Simulation summary

* rhombohedral BiFeO3, Rh replacing Bi (Rh_Bi), substitution level 1/8: PBEsol+U theoretical widest gap in the density of states around EF 1.434 eV, theoretical HOMO-LUMO gap 1.434 eV
* InNa2S4Tl (space group P2/m), Se replacing S (Se_S) (next to 2 In, 3 Na and 1 Tl), substitution level 1/16: LDA theoretical widest gap in the density of states around EF 0.585 eV, theoretical HOMO-LUMO gap 0.585 eV
* Al2B5N7 (space group Cm), neutral B monovacancy (V_B) (site 2 of 3), 42-atom simulation cell: r2SCAN+rVV10 theoretical widest gap in the density of states around EF 1.555 eV, theoretical HOMO-LUMO gap 0.729 eV
* AgCd2S4Tl (space group I-42m): HSE06 (remark: doubtful) theoretical widest gap in the density of states around EF 1.165 eV
* As3GaIn4P2 (space group P1): RS-DDH theoretical widest gap in the density of states around EF 0.571 eV, theoretical HOMO-LUMO gap 0.571 eV
* Ca2Bi2Se5 (space group P-3m1), Sr substituting for Ca, 1 in 8: HSE06+D3(BJ) theoretical widest gap in the density of states around EF 1.269 eV, theoretical HOMO-LUMO gap 1.269 eV
* Ge3SeSn2Te4 (space group Cm), neutral Te monovacancy (V_Te) (site 3 of 4), 30-atom simulation cell: HSE06 theoretical widest gap in the density of states around EF 0.308 eV, theoretical HOMO-LUMO gap 0.000 eV
* Al5As7Ga3P (space group Pm): DD-RSH-CAM theoretical widest gap in the density of states around EF 2.022 eV, theoretical HOMO-LUMO gap 2.022 eV